compound; space group; case; functional; remark; result
D019 Fe3Ga; -; Cr_Fe defect, 1 of 18 replaced; PBEsol; doubtful; "lattice constant a 5.087 Å; cell length c 4.114 Å; ⟨d_NN⟩ (dopant site, 12-fold coordination) 2.534 Å; ΔV/V (per-atom volumes) -0.203 %"
Mn1 O6 Ti2 Zn1; R3; Al_Zn defect, 1 of 4 replaced; PBEsol; -; "total spin moment per cell 19 Bohr magnetons; largest single-site spin moment (m_max) 3.978 Bohr magnetons"
Au2 La3 Si4 (010) surface; C2/m; film 6.4 angstroms in thickness; optB88-vdW; doubtful: it includes the strain energy of another functional's geometry; specific surface energy 1.36 J/m2
Si1 Ta1 Ti1; -; slab cut parallel to the (100) plane, ~11 Å thick, indexed on the ordered crystal's axes; PBEsol; -; "lattice constant a 3.568 Å; lattice parameter b 7.189 Å; average nearest-neighbor distance 2.578 Å; thickness excluding van der Waals radii 9.364 Å"
Y3Cu; P4/mmm; (110) surface, 12.2 Å film; r2SCAN; -; calculated band gap 0.00 eV
Bi2 O6 U1 (11-20) surface; P-3m1; film 7.8 angstroms in thickness; CHGNet 0.3.0 (machine-learned potential); -; specific surface energy 0.31 J/m2
Cs1 I2 Li1 (100) surface; P4/nmm; film 11.0 angstroms in thickness; HISS; -; EA 1.59 eV
Ag2 Ge1 Hg1 S4; I-4; -; PBE0; -; calculated band gap 2.20 eV
C3 Mg2; P2_1/c; -; r2SCAN; -; "calculated largest energy gap near the Fermi level 1.982 eV; calculated E_gap (HOMO-LUMO) 1.982 eV"
In5 Pt1; Fmmm; Sn_In defect (site 2 of 3), 1 of 20 replaced; HSE06; doubtful; substitutional energy 0.34 eV
Ca1 Rb2 S2 Se2 Zn2; Cm; -; HSE06; doubtful; hole conductivity effective mass (directional harmonic mean) 0.862 mₑ
B2 Ni1 Rh3; C2/m; -; PBEsol; -; electronic density of states near the Fermi level (within about 0.4 eV) 0.643 states/eV per atom